Computed values

compound & symmetry & theory & In 5s PDOS per atom integrated over occupied states & band center ε_5s − EF of occupied In states [eV] & In 5p PDOS per atom integrated over occupied states & band center ε_5p − EF of occupied In states [eV] & N 2p PDOS per atom integrated over occupied states & band center ε_2p − EF of occupied N states [eV] \\
\hline
InMg3N & Pm-3m & r2SCAN & 1.7 & -5.89 & 3.4 & -2.22 & 4.9 & -3.43 \\